Calculated properties

the aqueous cleavage of the Si-O bond of Si(OH)3-OSiH3 (a cluster model of SiO2) by HF with acetic acid, 3 further explicit waters, etchant at 1 mol/L, its parts already together, associative path; ωB97M-V/SMD//B3LYP-D4 (remark: this method missed its lab check; in ωB97M-V/SMD it lies below a neighboring minimum, so is no barrier from that side); ΔG(separated reactants → TS2) at 25 °C (H transfer) 28.7 kJ mol⁻¹; Gibbs free energy of the fourth transition state (Si-O bond cleavage) relative to the separated reactants at 25 °C 38.1 kJ mol⁻¹
the aqueous cleavage of the Si-Sn bond of SiF3-SnH3 (a cluster model of SiGeSn) by water, 3 further explicit waters, in pure water, associative path; LC-ωPBE-D3(BJ)/SMD//B3LYP-D4 (remark: this method missed its lab check; in ωB97M-V/SMD it lies below a neighboring minimum, so is no barrier from that side); ΔG(separated reactants → TS2) at 25 °C (H transfer) 11.8 kJ mol⁻¹
the aqueous cleavage of the Si-C bond of Si(OH)3-C2H5 (a cluster model of a low-k film, as made or after a plasma) by water, 3 further explicit waters, in pure water, dissociative path; DLPNO-CCSD(T)/CBS//B3LYP-D4 plus ωB97M-V/SMD solvation (remark: this method missed its lab check; no saddle was found, so a constrained structure stands in for it); ΔG‡(TS2) with respect to the separated reactants for Si–O bond formation at 25 °C 134.6 kJ mol⁻¹
HF-induced Ge–O bond rupture in the germanium model cluster GeH₂(GeH₃)–OH in aqueous media, plus 3 explicit H2O, etchant conc. 1 M, proceeding associatively; r2SCAN-D4/SMD//B3LYP-D4 (remark: this method missed its lab check; no saddle was found, so a constrained structure stands in for it); Gibbs free energy of TS2 (Ge–O bond cleavage) relative to the separated reactants at 25 °C 19.6 kJ mol⁻¹
aqueous cleavage of the Si-N bond of Si(NH2)2(OH)-NHSiH3 (a cluster model of silicon nitride) by NH2OH (by its O), plus 3 explicit H2O, etchant conc. 1 M, proceeding associatively; ωB97M-V/SMD//B3LYP-D4 (remark: this method missed its lab check; in ωB97M-V/SMD it lies below a neighboring minimum, so is no barrier from that side); ΔG(separated reactants → TS2) at 25 °C (H transfer) 20.1 kJ mol⁻¹
In-As bond oxidation in an aqueous medium with H₂O₂ as the oxidizing agent (InAs represented by an InCl₂(H₂O)-AsH₂ cluster), with 3 extra water molecules treated explicitly, 1 mol L⁻¹ etchant, oxidation via a multistep mechanism; ωB97M-V/C-PCM//B3LYP-D4 (remark: this method missed its lab check; no saddle was found, so a constrained structure stands in for it; includes the metal's uptake of water; the metal may hold too few waters); Gibbs free energy of TS2 (In–As bond cleavage) relative to the separated reactants at 25 °C -240.0 kJ mol⁻¹
HF-promoted Si–N hydrolysis of the silicon nitride model cluster Si(NH₂)₃-NHSiH₃ in water, plus 3 explicit H2O, etchant conc. 1 M, proceeding associatively; r2SCAN-D4/SMD//B3LYP-D4 (remark: this method missed its lab check; in ωB97M-V/SMD it lies below a neighboring minimum, so is no barrier from that side); Gibbs free energy change from the isolated reactants to the second transition state (involving 2 H transfers) at 25 °C 0.4 kJ mol⁻¹
aqueous Si(GeH₃)(OH)₂-GeH₃ + NH₃ reaction (Si–Ge cleavage, SiGe cluster model), plus 3 explicit H2O, etchant conc. 1 M, proceeding associatively; LC-ωPBE-D3(BJ)/SMD//B3LYP-D4 (remark: this method missed its lab check; in ωB97M-V/SMD it lies below a neighboring minimum, so is no barrier from that side; the vibrations don't confirm a saddle); Gibbs free energy of TS2 (Si–Ge bond cleavage) relative to the separated reactants at 25 °C 86.1 kJ mol⁻¹
the aqueous cleavage of the Si-N bond of Si(NH2)3-NH2 (a cluster model of silicon nitride) by water (helped by acetic acid), 3 further explicit waters, etchant at 1 mol/L, associative path; r2SCAN-D4/SMD//B3LYP-D4 (remark: this method missed its lab check; in ωB97M-V/SMD it lies below a neighboring minimum, so is no barrier from that side); ΔG(separated reactants → TS2) at 25 °C (H transfer) -24.9 kJ mol⁻¹
aqueous Si–N hydrolysis of the Si(NH₂)₂F-NHSiH₃ cluster model of SiN_x with water as the attacking species, 1 further explicit water, in pure water, associative path; r2SCAN-D4/SMD//B3LYP-D4 (remark: this method missed its lab check; in ωB97M-V/SMD it lies below a neighboring minimum, so is no barrier from that side); ΔG(separated reactants → TS2) at 25 °C (H transfer) 21.7 kJ mol⁻¹; G_rel of the 3rd TS (H transfer, T = 25 °C, zero at separated reactants) 24.2 kJ mol⁻¹
breaking of the germanium-germanium bond in GeHF₂-GeH₃ (a molecular model of germanium) by the HF₂⁻ ion in water, plus 3 explicit H2O, etchant conc. 1 M, proceeding associatively; r2SCAN-D4/SMD//B3LYP-D4 (remark: this method missed its lab check; in ωB97M-V/SMD it lies below a neighboring minimum, so is no barrier from that side); ΔG(TS2) vs. separated reactants (Ge–F formation, 2 H transfers, 25 °C) 42.3 kJ mol⁻¹
the aqueous cleavage of the Si-N bond of Si(OSiH3)(NH2)2-NHSiH3 (a cluster model of silicon oxynitride) by HF with H3O⁺, 3 further explicit waters, etchant at 1 mol/L, its parts already together, associative path; ωB97M-V/C-PCM//B3LYP-D4 (remark: this method missed its lab check; in ωB97M-V/SMD it lies below a neighboring minimum, so is no barrier from that side); Gibbs free energy change from the isolated reactants to the second transition state (involving 2 H transfers) at 25 °C -52.1 kJ mol⁻¹; Gibbs free energy of the fourth transition state (H transfer) relative to the separated reactants at 25 °C -83.8 kJ mol⁻¹
aqueous cleavage of the B-O bond of B(OH)2-OPO(OH)2 (a cluster model of borophosphosilicate glass) by OH⁻, plus 3 explicit H2O, etchant conc. 1 M, proceeding associatively; PBE0-D3(BJ)/SMD//B3LYP-D4 (remark: this method missed its lab check; in ωB97M-V/SMD it lies below a neighboring minimum, so is no barrier from that side); ΔG(separated reactants → TS2) at 25 °C (H transfer) -78.1 kJ mol⁻¹
water-induced Si–Cl scission in SiCl₂(OH)-Cl under aqueous conditions, associative mechanism, in pure water, 3 extra water molecules treated explicitly; r2SCAN-D4/SMD//B3LYP-D4 (remark: this method missed its lab check; in ωB97M-V/SMD it lies below a neighboring minimum, so is no barrier from that side); ΔG(separated reactants → TS2) at 25 °C (H transfer) 6.5 kJ mol⁻¹
OH⁻-induced Si–O scission of SiF₃-OSi(NH₂)₃ (SiON cluster model) in water, plus 3 explicit H2O, etchant conc. 1 M, proceeding associatively; PBE0-D3(BJ)/SMD//B3LYP-D4 (remark: this method missed its lab check; in ωB97M-V/SMD it lies below a neighboring minimum, so is no barrier from that side); Gibbs free energy change from the isolated reactants to the second transition state (involving 2 H transfers) at 25 °C 7.7 kJ mol⁻¹; Gibbs free energy of TS3 (Si-O bond formation) relative to the separated reactants at 25 °C -26.5 kJ mol⁻¹; Gibbs free energy of the fourth transition state (H transfer) relative to the separated reactants at 25 °C -32.6 kJ mol⁻¹
wet-etch step in which aqueous HF₂⁻ breaks the In-O bond of the In₂O₃ cluster model In(OH)F(H₂O)-OIn(OH)₂(H₂O), with 3 extra explicit water molecules and 1 M etchant, route where the new group first attaches to the metal; r2SCAN-D4/SMD//B3LYP-D4 (remark: this method missed its lab check; in ωB97M-V/SMD it lies below a neighboring minimum, so is no barrier from that side; includes the metal's uptake of water; the metal may hold too few waters; forms with a further bridge, which can be much lower, were left out); Gibbs free energy of TS2 (In–O bond cleavage) relative to the separated reactants at 25 °C -62.8 kJ mol⁻¹
aqueous Si(OSiH₃)₂(OH)-NHSiH₃ + HF reaction (Si–N cleavage, silicon oxynitride cluster model), plus 3 explicit H2O, etchant conc. 1 M, proceeding associatively; PBE0-D3(BJ)/SMD//B3LYP-D4 (remark: this method missed its lab check; in ωB97M-V/SMD it lies below a neighboring minimum, so is no barrier from that side); ΔG(separated reactants → TS2) at 25 °C (H transfer) 43.2 kJ mol⁻¹
Ge-O bond breaking by acid hydrolysis (H₃O⁺, aqueous) in the GeH₂(SiH₃)-OH cluster model of SiGe, plus 3 explicit H2O, etchant conc. 1 M, proceeding associatively; r2SCAN-D4/SMD//B3LYP-D4 (remark: this method missed its lab check; no saddle was found, so a constrained structure stands in for it); Gibbs free energy of TS2 (Ge–O bond cleavage) relative to the separated reactants at 25 °C 31.7 kJ mol⁻¹
aqueous reaction of water with Si(NH₂)₂F-NHSiH₃ (a model cluster for silicon nitride) that breaks the Si–N bond with the help of H₂PO₄⁻, plus 3 explicit H2O, etchant conc. 1 M, proceeding associatively; PBE0-D3(BJ)/SMD//B3LYP-D4 (remark: this method missed its lab check; in ωB97M-V/SMD it lies below a neighboring minimum, so is no barrier from that side); ΔG(separated reactants → TS2) at 25 °C (H transfer) 11.3 kJ mol⁻¹; G_rel of the 3rd TS (H transfer, T = 25 °C, zero at separated reactants) -6.5 kJ mol⁻¹; Gibbs energy of the sixth transition state relative to the separated reactants (H transfer, 25 °C) -22.4 kJ/mol
aqueous cleavage of the Si-O bond of Si(OSiH3)(OH)2-OSiH3 (a cluster model of SiO2) by water (helped by acetic acid), plus 3 explicit H2O, etchant conc. 1 M, proceeding associatively; PBE0-D3(BJ)/SMD//B3LYP-D4 (remark: this method missed its lab check; in ωB97M-V/SMD it lies below a neighboring minimum, so is no barrier from that side); ΔG(separated reactants → TS2) at 25 °C (H transfer) 71.1 kJ mol⁻¹; G_rel of the 3rd TS (H transfer, T = 25 °C, zero at separated reactants) 70.0 kJ mol⁻¹; Gibbs free energy of the fourth transition state (Si-O bond cleavage) relative to the separated reactants at 25 °C 76.6 kJ mol⁻¹
Ga-P bond breaking by acid hydrolysis (H₃O⁺, aqueous) in the Ga(OH)₂(H₂O)-PH₂ cluster model of GaP, explicit solvation by 4 extra waters, 1 molar etchant, hydrolytic mechanism; r2SCAN-D4/SMD//B3LYP-D4 (remark: this method missed its lab check; in ωB97M-V/SMD it lies below a neighboring minimum, so is no barrier from that side; includes the metal's uptake of water; the metal may hold too few waters); Gibbs free energy of TS2 (Ga–P bond cleavage) relative to the separated reactants at 25 °C -10.7 kJ mol⁻¹
the aqueous cleavage of the Si-O bond of Si(OH)2F-OSiH3 (a cluster model of SiO2) by acid hydrolysis with H3O⁺, 1 further explicit water, etchant at 1 mol/L, associative path; LC-ωPBE-D3(BJ)/SMD//B3LYP-D4 (remark: this method missed its lab check; a structure keeps a stray imaginary mode; with so few waters the separated reactants lie too high, so the etchant seems too reactive); G_rel of transition state 2 (H transfer and Si–O bond rupture, 25 °C, zero at the isolated reactants) 84.1 kJ mol⁻¹
the aqueous cleavage of the Si-Si bond of SiH(OH)-SiH2 in the ring SiH(OH)(SiH2)3 (a cluster model of amorphous silicon) by F⁻, 3 further explicit waters, etchant at 1 mol/L, associative path; PBE0-D3(BJ)/SMD//B3LYP-D4 (remark: this method missed its lab check; in ωB97M-V/SMD it lies below a neighboring minimum, so is no barrier from that side); free energy of the Si–Si cleavage transition state TS2 at 25 °C relative to the reactants at infinite separation 20.7 kJ mol⁻¹
aqueous cleavage of the Si-N bond of Si(OSi(OH)3)(OH)2-NHSiH3 (a cluster model of nitride with silica on it) by acid hydrolysis with H3O⁺, plus 3 explicit H2O, etchant conc. 1 M, proceeding associatively; LC-ωPBE-D3(BJ)/SMD//B3LYP-D4 (remark: this method missed its lab check; in ωB97M-V/SMD it lies below a neighboring minimum, so is no barrier from that side); ΔG(separated reactants → TS2) at 25 °C (H transfer) 26.3 kJ mol⁻¹
cleavage of the Si-N bond in Si(NH₂)₃-NHSi(OH)₃ (a Si3N4 model cluster) by aqueous F⁻, plus 3 explicit H2O, etchant conc. 1 M, proceeding associatively; r2SCAN-D4/SMD//B3LYP-D4 (remark: this method missed its lab check; in ωB97M-V/SMD it lies below a neighboring minimum, so is no barrier from that side); ΔG(separated reactants → TS2) at 25 °C (H transfer) 24.7 kJ mol⁻¹; Gibbs free energy of the fourth transition state (H transfer) relative to the separated reactants at 25 °C 16.0 kJ mol⁻¹
breaking of the Si-N bond in a cluster model of SiBN, Si(NH₂)₃-NHBH₂, by HF with H₃O⁺ participation in the aqueous phase, with 3 extra water molecules treated explicitly, 1 mol L⁻¹ preassembled etchant, via an associative pathway; r2SCAN-D4/SMD//B3LYP-D4 (remark: this method missed its lab check; in ωB97M-V/SMD it lies below a neighboring minimum, so is no barrier from that side); ΔG(separated reactants → TS2) at 25 °C (H transfer) -56.7 kJ mol⁻¹
the aqueous cleavage of the Ga-P bond of Ga(OH)2(H2O)-PH2 (a cluster model of GaP) by OH⁻, 1 further explicit water, etchant at 1 mol/L, hydrolysis; r2SCAN-D4/SMD//B3LYP-D4 (remark: this method missed its lab check; in ωB97M-V/SMD it lies below a neighboring minimum, so is no barrier from that side; includes the metal's uptake of water; the metal may hold too few waters; with so few waters the separated reactants lie too high, so the etchant seems too reactive); ΔG(separated reactants → TS2) at 25 °C (H transfer) -16.2 kJ mol⁻¹
breaking of the Si-N bond in a cluster model of SiCN, Si(CH₃)(OH)₂-NHSiH₃, by HF with H₃O⁺ participation in the aqueous phase, with 3 extra water molecules treated explicitly, 1 mol L⁻¹ preassembled etchant, via an associative pathway; LC-ωPBE-D3(BJ)/SMD//B3LYP-D4 (remark: this method missed its lab check; in ωB97M-V/SMD it lies below a neighboring minimum, so is no barrier from that side); ΔG(separated reactants → TS2) at 25 °C (H transfer) -4.8 kJ mol⁻¹; G_rel of the 3rd TS (Si–N bond scission with H transfer, T = 25 °C, zero at isolated reactants) -0.5 kJ mol⁻¹
acid attack by aqueous H₃O⁺ that hydrolyzes the Si-O bond of the Si oxynitride model cluster SiF₃-OSi(NH₂)₃, plus 3 explicit H2O, etchant conc. 1 M, proceeding associatively; PBE0-D3(BJ)/SMD//B3LYP-D4 (remark: this method missed its lab check; in ωB97M-V/SMD it lies below a neighboring minimum, so is no barrier from that side); ΔG(separated reactants → TS2) at 25 °C (H transfer) -17.6 kJ mol⁻¹
NH₃-promoted Si–N hydrolysis of the silicon nitride model cluster Si(NH₂)₂(OH)-NHSiH₃ in water, plus 3 explicit H2O, etchant conc. 1 M, proceeding associatively; ωB97M-V/C-PCM//B3LYP-D4 (remark: this method missed its lab check; in ωB97M-V/SMD it lies below a neighboring minimum, so is no barrier from that side); ΔG(separated reactants → TS2) at 25 °C (H transfer) 61.8 kJ mol⁻¹; Gibbs free energy of the fourth transition state (H transfer) relative to the separated reactants at 25 °C 46.8 kJ mol⁻¹
aqueous cleavage of the Si-O bond of Si((CH2)3NH2)(OH)2-OSiH3 (a cluster model of a low-k film or a silane's monolayer) by water, associative mechanism, in pure water, 3 extra water molecules treated explicitly; ωB97M-V/C-PCM//B3LYP-D4 (remark: this method missed its lab check; in ωB97M-V/SMD it lies below a neighboring minimum, so is no barrier from that side); ΔG(separated reactants → TS2) at 25 °C (H transfer) 60.1 kJ mol⁻¹
attack of HF(aq) that breaks the Si–N bond of SiF₃-NH₂ (a cluster representing silicon nitride), plus 3 explicit H2O, etchant conc. 1 M, proceeding associatively; LC-ωPBE-D3(BJ)/SMD//B3LYP-D4 (remark: this method missed its lab check; in ωB97M-V/SMD it lies below a neighboring minimum, so is no barrier from that side); ΔG(separated reactants → TS2) at 25 °C (H transfer) -15.0 kJ mol⁻¹